Calculated properties

- AgCs₃K₂Sb₂ (No. 166), biaxially strained by -1.2% in the (101̄0) plane: evGW0@PBEsol computed band-gap energy 1.92 eV